| Formula | Space group | Method | Ta–neighbour distance averaged over the 3 closest atoms [Å] |
|---|---|---|---|
| TiTa$_{2}$VC$_{2}$ | Pm | DFT-r2SCAN | 2.161 |